Compound	Symmetry	System	Method	Result
BaAlCu2	No. 160	fixed BaMgCu2 cell	r2SCAN+D3(BJ)	average DOS within approximately ±0.2 eV of the Fermi level 0.657 states/eV per atom; avg. Fermi velocity vF 4.747 10⁵ m/s
Y3PdZn2	P-3m1	-	WC	average DOS within approximately ±0.2 eV of the Fermi level 0.585 states/eV per atom
Mo2AlC MAX phase	P63/mmc	-	PBEsol	average DOS within approximately ±0.2 eV of the Fermi level 0.485 states/eV per atom
Ga4Sb3P	P-43m	-1.5% uniaxial strain along [111]	PBEsol	average DOS within approximately ±0.2 eV of the Fermi level 0.032 states/eV per atom; total energy per atom referenced to zero strain 1.854 meV/atom; uniaxial stress (+ tensile, − compressive) -1.527 GPa
NbPtAl2	No. 123	under uniaxial strain of -0.75% in the [001] direction	WC	average DOS within approximately ±0.2 eV of the Fermi level 0.437 states/eV per atom; avg. Fermi velocity vF 4.463 10⁵ m/s; total energy per atom referenced to zero strain 0.099 meV/atom; uniaxial stress (+ tensile, − compressive) -0.323 GPa
V2W	I4/mmm	on the lattice of Ta2W	r2SCAN	average DOS within approximately ±0.2 eV of the Fermi level 1.481 states/eV per atom; avg. Fermi velocity vF 3.007 10⁵ m/s
MgHfZn6	No. 123	-	r2SCAN	average DOS within approximately ±0.2 eV of the Fermi level 0.471 states/eV per atom
ZrTiAg	No. 129	-	WC	average DOS within approximately ±0.2 eV of the Fermi level 0.686 states/eV per atom